6L WS2 stack with AbA BcB AbA CaC AbA BcB stacking, sites lettered from the bottom, anions in capitals
functional: rev-vdW-DF2 with spin-orbit coupling
remark: not checked against measurements
contribution of layer 5 from the bottom to the conduction band minimum: 20 %
contribution of layer 6 from the bottom to the conduction band minimum: 5 %